Computed values

- β-Si3N4(0001) with 6.0 NH2 and 6.0 NH per nm², band of the rock of NH2 bonded to Si (one mode per cell) at the reacting site after the step N-H* + SiMe3Cl → N-SiMe2Cl* + CH4, 1.5 nm² cell: rev-vdW-DF2 (remark: such values missed their lab check in r2SCAN+rVV10; the product may have lower forms; less sure, as it couples to atoms that were held) wave number (harmonic) 870 cm^-1
- (Al_Hf, V_O) defect pair at the 180° domain wall parallel to (010) in the polar orthorhombic Pca2₁ phase of Hf0.5Zr0.5O2, opposite sign of tetragonal distortion in the two domains, no polar-layer offset, local Pbca structure, cations layered along [001], defect of charge +1 at fractional coordinates (0, 0, 0) and (0.25, -0.25, -0.25) of the paraelectric parent, 3-coordinated oxygen site, wall area 53 Å² per defect, oxygen crosses the cation plane as the wall moves: r2SCAN on r2SCAN+rVV10 geometries (remark: not checked against measurements) clean-wall barrier for an equal wall area 0.774 eV
- bare rutile TiO2(110), ordered monolayer of the thiol C4H10S (R-SH → RS* + H*, R = butyl, H* on a surface anion), 5.23 molecules per nm², 2 per cell: optB88-vdW on rev-vdW-DF2 geometries (remark: not checked against measurements; sensitive to the slab's thickness; not every molecule is bonded to the surface; protons moved, so the layer isn't quite the equation's product) per-molecule reaction energy ΔE_r (from the uncoated surface and gaseous reactant, ΔE_r < 0 favorable) -1.05 eV
- gaseous Rh(CO)3(NO), name: tricarbonyl(nitrosyl)rhodium: ωB97M-V without VV10//ωB97X-D3(BJ) magnitude of the dipole moment 0.26 D
- Ta2Be (space group I4/mcm), (001) top surface, current in that plane and perpendicular to [100], single crystal with fully diffuse surfaces: r2SCAN + a Boltzmann size-effect model (remark: not checked against measurements; its bulk resistivity comes from a calculation that missed its lab check) ρ_film (5 nm, 295 K) 50.3 μΩ cm, ρ_film (10 nm, 295 K) 43.0 μΩ cm, ρ_film (20 nm, 295 K) 39.4 μΩ cm
- a free-standing (010) film of 4 cation layers cut from polar orthorhombic (Pca21) HfO2, polar axis c, with 2 H2O taken up on each face per 26 Å² cell: HSE06 on r2SCAN+rVV10 geometries (remark: not checked against measurements) E_form from bulk monoclinic P21/c and free molecular H2O at 0 K 41.5 meV per cation, E(parent bulk) − E(monoclinic P21/c bulk) 72.4 meV per cation
- As_In point defect in suspended monolayer InSe: HSE06 (remark: not checked against measurements) neutral defect formation energy (solid arsenic and solid indium references) 2.26 eV
- otherwise H-covered Ge(111), reaction CH3* + H* → CH4(g) (recombinative desorption) at two neighbouring top atoms (Ge-CH3 and Ge-H), 1.25 nm² cell: transition-state theory on rev-vdW-DF2//r2SCAN+rVV10 (remark: r2SCAN+rVV10 missed its lab check on barriers) log10 of the rate constant in s⁻¹ at 300 °C -6.2, log10 of the rate constant in s⁻¹ at 400 °C -3.3, log10 of the rate constant in s⁻¹ at 500 °C -1.1
- Co on the Si site at the (110) twin boundary in MnP-type NiSi, one solute per 0.68 nm² of boundary area: PBEsol (remark: not checked against measurements) E_seg at the most stable segregation site, relative to a substitutional site in bulk NiSi (negative if bound) -1.12 eV
- IGZO (space group P2/m, No. 10), V_Zn-V_Zn, Ga and Zn ordered in rows, charge -1, spin 1/2, about C1 symmetry, nucleus: O with 1 O at 1.31 Å and 1 In at 2.27 Å, part of the defect and with the most spin: r2SCAN on HSE06 geometries (remark: in a test radical the isotropic part was over 25% off the all-electron value) ¹⁷O isotropic hyperfine coupling constant -70.1 MHz, ¹⁷O dipolar hyperfine coupling T (A∥ = a_iso + 2T) -86.5 MHz
- a-SiO2 with an OH site density of 4.1 sites/nm², reaction [C4H7O2]* + Hf(NMe2)4 → NMe2* + [C4H7O2]Hf(NMe2)3 (Hf(NMe2)4 = tetrakis(dimethylamido)hafnium) at a full inhibitor layer of butanoic acid (bound by nPrCOOH + OH* → C4H7O2* + H2O; 3.4 per nm²), 1.45 nm² periodic slab, gas held at 10 Pa: transition-state theory on optB88-vdW//r2SCAN+rVV10 (remark: not checked against measurements; an unconfirmed saddle; one patch of a glass that a learned potential made; the separated products may be too high; the slab has a lower form; with estimated vibrations) log10 of the net rate per site in s⁻¹ at 150 °C, ignoring competing reactions -10.0, log10 of the net rate per site in s⁻¹ at 250 °C, ignoring competing reactions -9.1, log10 of the net rate per site in s⁻¹ at 350 °C, ignoring competing reactions -8.4
- reaction CH4* → CH3* + H* on Mo(110) precovered with 7.1 CH3 per nm², simulation cell of 1.12 nm² in the surface plane: r2SCAN+rVV10//rev-vdW-DF2 (remark: not checked against measurements) ΔE_rxn (species adsorbed separately) 0.00 eV
- plasma-free ALD of Rh metal on Rh(111) by successive pulses of [RhCl(PF3)2]2, NH3 and H2, doses: 10 Pa for 2 s then 100 Pa for 10 s then 100 Pa for 10 s, with 5 s purges: a mean-field microkinetic model on RPBE//rev-vdW-DF2 (worse than guessing on published processes) (remark: this model missed its lab check; self-limited growth) net Rh deposition per ALD cycle at 100 °C 2.9 atoms/nm², net Rh deposition per ALD cycle at 200 °C 6.5 atoms/nm², net Rh deposition per ALD cycle at 300 °C 6.8 atoms/nm²
- rock-salt BaO, stress-free, space group Fm-3m, pseudocubic axes a ≤ b ≤ c: PBEsol on r2SCAN+rVV10 geometries (remark: not checked against measurements) mean Ba Born charge Z* parallel to a 2.76 e, average Z*_bb(Ba) 2.76 e, mean Ba Born charge Z* parallel to the c axis 2.76 e, mean O Born charge Z* parallel to a -2.76 e, average Z*_bb(O) -2.76 e, mean O Born charge Z* parallel to the c axis -2.76 e
- pristine Cu(111), reaction [C4H6O2]H* + RuO4 → [C4H6O2]ORuO2(OH)* at a full inhibitor layer of butanoic acid (bound by nPrCOOH → C4H7O2* + ½ H2; 6.1 per nm²), lateral cell area: 1.48 nm²: rev-vdW-DF2//r2SCAN+rVV10 (remark: not checked against measurements) energy of the adsorbed products relative to the separated reactants -1.20 eV
- otherwise H-terminated Si(001)-(2×1) with nonrebonded SB steps, reaction SnCl4(g) → SnCl3* + Cl* (dissociative adsorption) at two neighbouring atoms of a step's edge (bare Si and bare Si), 4.73 nm² slab cell: HSE06-D3(BJ)//r2SCAN+rVV10 (remark: not checked against measurements) E_rxn at the most stable site found (product vs. separated reactants) -3.33 eV